| formula | symmetry | system | theory | remark | result |
|---|---|---|---|---|---|
| HfCo4Ge3 | I4/mmm | - | r²SCAN | doubtful: it relaxed to a cell whose proportions differ from the given one's by over 8% | mean density of states in a window of roughly ±0.2 eV centred on E_F 0.288 states/eV per atom; spin polarisation near the Fermi level 64.41 %; Hill-averaged shear modulus G_H 23.85 GPa; E_VRH 68.50 GPa; elastic stiffness coefficient c11 247.4 GPa; elastic stiffness coefficient c12 143.8 GPa |
| In3Al4As4Bi3 | R3m | - | r²SCAN | - | cell volume per atom 29.1 Å3/atom |
| PtRh3Al4 | Im-3m | in the PtNi3Al4 lattice | HSE06 | - | calculated bandgap 0.00 eV |
| NiAgSn6 | R-3 | - | PBEsol | - | cell volume per atom 23.6 Å3/atom |